Calculated properties

monoclinic CdCu2GeSeS3 (#8) by r²SCAN → κph,a (300 K, r2SCAN BTE) 4.62 W/mK, b-axis lattice thermal conductivity at 300 K from the Boltzmann transport equation with r2SCAN 4.33 W/mK, c-axis phonon thermal conductivity κph at T = 300 K (Boltzmann transport equation, r²SCAN meta-GGA) 3.85 W/mK, Λ at κ_cum/κL = 0.5 (r2SCAN phonon BTE, 300 K) 134.2 nm, r2SCAN-BTE orientationally averaged lattice thermal conductivity at 300 K in the isotopically pure limit 4.17 W/mK, r2SCAN BTE 4ph share of heat-carrying phonon scattering at T = 300 K 14.6 %
hexagonal Cu3PdSr4 (#187) by r²SCAN → net spin moment 0.00 μB/atom
tetragonal Mg2BaSi2 (#139) by PBEsol → bulk resistivity at room temperature 44.0 micro-ohm cm
rhombohedral Ta4C3 (#160) by r²SCAN → electrical resistivity due to phonon scattering at 300 K in the direction of highest conductivity, calculated with r²SCAN 57.68 micro-ohm cm
monoclinic CoHf2As (#11) by r²SCAN → cell volume per atom 17.1 A^3/atom
MgAg3In3 (R-3), (11-20) surface by r²SCAN → WF 4.19 eV
tetragonal NbZr4N4 (#87) by r²SCAN → formation energy per atom -1.68 eV per atom
GeS (Cmcm) by r²SCAN+rVV10 → theoretical density 4.33 g/cm^3, energy above the lowest-energy combination of other phases 88 meV/atom, E_coh 3.78 eV per atom [experiment: GeS (Pnma): cohesive energy 715 kJ/mol, or 3.71 eV per atom (heats of formation); GeS (amorphous): density 3.31 g/cm³ (red-brown form, specific gravity)]
Y4SeS5 (C2/m), temperature: 300, mass of: Y, mass: 45.0 by Boltzmann equation in r²SCAN, with Y's mass set to 45 → κl,avg (300 K, BTE, r2SCAN, mass of one element modified) 4.95 W/mK, largest principal value of the r2SCAN BTE lattice thermal conductivity tensor at 300 K with the mass of one element artificially altered 8.41 W/mK, r2SCAN BTE phonon thermal conductivity κph in the direction of poorest heat conduction at 300 K, with one element assigned a different mass 2.05 W/mK, r2SCAN-BTE phonon thermal conductivity anisotropy factor (highest/lowest direction) at 300 K after changing the atomic mass of one element 4.11, r2SCAN BTE isotope-pure κph at T = 300 K, averaged over directions, with one element assigned a different mass 5.00 W/mK, mean relative phonon linewidth at 300 K (BTE, r2SCAN, one element's mass changed) 1.27 %
Ti3CdC2 (P63/mmc) by r²SCAN → theoretical E_gap 0.00 eV
AlHf2N MAX phase (#194) by PBEsol → formation energy per atom -1.16 eV per atom
ZrTa3B4 (Pmm2) by r²SCAN → shear modulus μ 201 GPa, E-modulus 481 GPa
orthorhombic ZnMg4Se5 (#36) by r²SCAN → direction-averaged CLTE at 300 K (full QHA with r2SCAN) 6.5 ppm/°C, absolute ratio of negative- to positive-Grüneisen mode contributions to thermal expansion at 300 K, calculated with r²SCAN 30 %, r2SCAN-calculated strength of the thermoelastic relaxation at 300 K 3.66 parts per thousand
rhombohedral GaSc3O6 (#148) by Boltzmann equation in the hybrid HSE06 → coherence (tunnelling) conductivity normalised to total κL at 300 K (HSE06 + BTE) 6.55 %, ratio of maximum to minimum directional lattice thermal conductivity at 300 K from the Boltzmann transport equation with HSE06 1.08, smallest principal value of the HSE06 BTE lattice thermal conductivity tensor at 300 K 11.68 W/mK, average frequency-normalised phonon broadening at 300 K at the HSE06 level 1.6 %, κl,avg (HSE06, T = 300 K) 12.33 W/mK
Ti6Al2C (P-3m1) by r²SCAN (remark: the magnetic order is undecided) → net spin moment 0.00 μB/atom
Zn2Si2As3P (C2) by G0W0 from r²SCAN, with spin-orbit coupling where it matters, averaged at 300 K, over all directions → average electron effective mass (G0W0) 0.381 mₑ